Calculated properties

r²SCAN+rVV10 gives Ti3AuSb5 (space group P63/mcm) (remark: the magnetic order is undecided) a largest atomic magnetic moment of 0.22 μB, a μ_0M_s of 0.04 T, a magnitude of the spin polarization at the Fermi level of 11 % and a magnetic energy difference ΔE = E_other − E_FM (lowest-energy other order) of 1 meV per magnetic atom.